* Cu₂FeGeSe₄ [I4̄2m]: DFT-r2SCAN ⟨q_Bader⟩(Cu) 0.43 e, ⟨q_Bader⟩(Fe) 0.93 e, ⟨q_Bader⟩(Ge) 0.94 e, ⟨q_Bader⟩(Se) -0.68 e
* KLiCN2 [P2/c]: DFT-r2SCAN ⟨q_Bader⟩(K) 0.84 e, ⟨q_Bader⟩(Li) 0.89 e, ⟨q_Bader⟩(C) 1.61 e, ⟨q_Bader⟩(N) -1.67 e
* Mo₂NpO₆ [P4₂/mnm]: r2SCAN+U ⟨q_Bader⟩(Np) 2.65 e, ⟨q_Bader⟩(Mo) 2.25 e, ⟨q_Bader⟩(O) -1.19 e
* Mn4Se3S2 [C2/m]: DFT-r2SCAN ⟨q_Bader⟩(Mn) 1.24 e, ⟨q_Bader⟩(Se) -0.96 e, ⟨q_Bader⟩(S) -1.04 e
* Br₅GaIn₂Pb [Cmc2₁]: r2SCAN+rVV10 ⟨q_Bader⟩(Pb) 1.15 e, ⟨q_Bader⟩(In) 0.71 e, ⟨q_Bader⟩(Ga) 0.65 e, ⟨q_Bader⟩(Br) -0.64 e
* NaP₂S₆Y [P1̄]: DFT-r2SCAN ⟨q_Bader⟩(Na) 0.89 e, ⟨q_Bader⟩(Y) 2.06 e, ⟨q_Bader⟩(P) 1.37 e, ⟨q_Bader⟩(S) -0.95 e
* CrF₆LiMg [P3̄1c]: r2SCAN+U ⟨q_Bader⟩(Li) 0.92 e, ⟨q_Bader⟩(Mg) 1.81 e, ⟨q_Bader⟩(Cr) 2.06 e, ⟨q_Bader⟩(F) -0.80 e
* PaS₆Tl₅ [C2/m]: r2SCAN+rVV10 ⟨q_Bader⟩(Tl) 0.67 e, ⟨q_Bader⟩(Pa) 2.30 e, ⟨q_Bader⟩(S) -0.95 e